[r2SCAN+rVV10] (10-14) rhombohedral CdAl2O7B2 surface in R32: ionisation potential (IP) with the slab's exchange-correlation functional = 7.80 eV, EA (slab functional) = 3.54 eV
[DFT-r2SCAN] orthorhombic LaNaSiSe4 in Ama2: magnetization M = 0.00 μ_B/atom
[DFT-r2SCAN] trigonal Pd2Ni3Sb6 in P-3m1: energy above the convex hull of competing phases = 36 meV/atom, DOS at the Fermi level = 0.42 per eV per atom
[our DFT code (LDA)] H in Ir with 200 ppm Rh at 530 °C: activation energy for migration = 0.510 eV, binding energy of the trapping center = 0.134 eV, log10 of the apparent solubility (Sieverts' constant) in mol/m³/Pa^0.5 = -4.52, log10 of the permeability in mol m⁻¹ s⁻¹ Pa^(−1/2) = -14.35
[DFT-r2SCAN] tetragonal ThEu2O4Se in P4/mmm (remark: the magnetic order is undecided): magnetization M = 1.50 μ_B/atom
[DFT-r2SCAN] Zr2Rh2Pb in P4/mbm: heat of formation = -0.70 eV per atom
[DFT-r2SCAN] (2 1 0) cubic barium yttrium tantalate surface: surface energy γ = 1.30 J/m²
[DFT-r2SCAN] (1 1 1) orthorhombic PbAuCa surface in Pnma: surface energy γ = 0.73 J/m²
[r2SCAN+rVV10] hexagonal RhCeSb in P6_3/mmc: crystal density = 8.77 g cm⁻³, energy above the convex hull of competing phases = 64 meV/atom, E_coh per atom = 5.33 eV per atom, DOS at the Fermi level = 1.15 per eV per atom
[DFT-PBE] (0 0 1) orthorhombic NiTh surface in Pnma, no spin: surface energy γ = 1.15 J/m²
[DFT-r2SCAN] hexagonal ZnCd3 in P6_3/mmc: magnetization M = 0.00 μ_B/atom
[DFT-HSE06] trigonal Cd2OF2 in P-3m1: computed VBM–CBM gap = 2.34 eV
[DFT-r2SCAN] (0 1 1) orthorhombic NiZr3 surface in Cmcm, no spin: surface energy γ = 1.84 J/m²
[vdW-DF-cx] ThNCl in P4/nmm: crystal density = 8.22 g cm⁻³, energy above the convex hull of competing phases = -296 meV/atom
[r2SCAN+rVV10] hexagonal CuRbTe in P6_3/mmc: heat of formation = -0.68 eV per atom
[r2SCAN+rVV10] LaNCl in C2/m, (001) surface: ionization energy = 5.39 eV
[VASP (PBEsol with hybrid band edges)] SnS, doped with 10^19.5 cm⁻³ Na, grown at 350 °C with anion share 1 (remark: in holes, at the solubility limit): log₁₀ of the upper limit on doping in cm⁻³ = 19.86
[DFT-PBE] Sc2Ru in I4/mcm: magnetization M = 0.00 μ_B/atom
[HSE (33% exact exchange)] SnSe containing 10^18.3 Na atoms/cm³, grown at 300 °C and anion richness 1 (0 = anion-poor, 1 = anion-rich): acceptor binding energy = 0.00300 eV
[r2SCAN+rVV10] monoclinic InPbF7 in P2_1 (remark: or more): largest principal effective mass of holes = 50 m0
[VASP (PBEsol, Makov-Payne)] Al32Ga12In4N48 containing tin as an impurity: depth of the (+/−) level = -0.296 eV, effective correlation energy U_eff = 0.674 eV
[DFT-r2SCAN] cubic ZnTl3F5 in P-43m: magnetization M = 0.00 μ_B/atom
[DFT-r2SCAN] rhombohedral NaInO2 (sodium indate) in R-3m: magnetization M = 0.00 μ_B/atom
[DFT-HSE06] tetragonal TiCrO5 in P4/n: computed direct band gap = 2.81 eV
[r2SCAN+rVV10] orthorhombic InPtCl7 in C222: crystal density = 3.59 g cm⁻³, energy above the convex hull of competing phases = 18 meV/atom, E_coh per atom = 2.98 eV per atom
[r2SCAN+rVV10] NaCs2SbCl6 double perovskite: heat of formation = -1.87 eV per atom
[DFT-r2SCAN] hexagonal Os3Sc3GeSi2 in P-62m: heat of formation = -0.74 eV per atom
[DFT-r2SCAN] Ta2Sb in P4/nmm: average volume per atom = 21.6 A^3/atom
[r2SCAN+rVV10] rhombohedral BiLiO2 in R-3m: crystal density = 7.83 g cm⁻³, energy above the convex hull of competing phases = 191 meV/atom, E_coh per atom = 3.91 eV per atom
[DFT-r2SCAN] (0001) hexagonal W2CS2 surface in P6_3/mmc: surface energy γ = 0.04 J/m²
[r2SCAN+rVV10] orthorhombic Cd(IO3)2 (cadmium(II) iodate) in Fdd2: magnetization M = 0.00 μ_B/atom
[DFT-HSE06] Sr2CuO2Cl in R-3m: computed direct band gap = 4.28 eV